First-principles data

CuMnIn4S8 (R3m), evaluated at temperature T = 600 K by r²SCAN -> frequency below which heat is carried (50%) 36 cm-1, frequency below which heat is carried (90%) 95 cm-1